Calculated properties

InGaPSb in R3m, +2.25% shear deformation between [0001] and [1$\bar{1}$00]
functional: PBE
D(E) averaged from about 0.2 eV below to about 0.2 eV above E$_{F}$: 0.160 states/eV per atom
⟨v$_{F}$⟩: 3.624 10⁵ m/s
strain energy: 1.002 meV atom⁻¹
shear stress σ$_{s}$: 0.503 GPa

KLiBi$_{2}$O$_{6}$ in R3, fixed KLiNb$_{2}$O$_{6}$ cell
functional: HSE06@PBE
theoretical energy band gap: 1.30 eV

In2GaAlN4 in I-42m
functional: PBE
orientationally averaged effective hole mass (harmonic average): 0.226 m0

Ni$_{5}$Ga$_{2}$Al$_{3}$ in P4/mmm
functional: PBE
volume: 12.2 A^3/atom

La2NiZnSe6 in R-3
functional: PBE
heat of formation: -1.07 eV atom⁻¹

Cd6SeSTe4 in P3, +1.2% axial strain in the [1-100] direction
functional: r²SCAN
electron band mass: 0.10 m0

ZrS2, sheet
functional: LDA
theoretical energy band gap: 0.95 eV

Be$_{2}$ZnCd$_{3}$SSe$_{5}$ in P3m1
functional: PBE
elastic-constant Debye temperature T$_{D}$: 238.4 K

Zn$_{2}$SSe in R3m
functional: Stillinger-Weber (force field)
shear modulus (VRH average): 34.28 GPa
Hill Young's modulus E$_{H}$: 90.48 GPa
energy difference ΔE with respect to the P3m1 phase: 0.00 meV atom⁻¹

Al4Te2SeS in P3m1
functional: PET-OMAD-S+D3(BJ) (machine-learned potential)
c$_{44}$: 12.25 GPa
ν$_{H}$: 0.261

cadmium selenide (CdSe) in P3$_{2}$21
functional: PBE+D3(BJ)
shear modulus (VRH average): 17.48 GPa
Hill Young's modulus E$_{H}$: 41.54 GPa
c$_{11}$: 40.24 GPa
c$_{12}$: 3.04 GPa
c$_{13}$: 14.31 GPa
expt.: CdSe (P63mc): shear modulus 15.3 GPa, Young's modulus 50 GPa

Ba$_{2}$Mn$_{2}$VF$_{12}$ in P$\bar{1}$
functional: r²SCAN
net spin moment: 0.65 μB/atom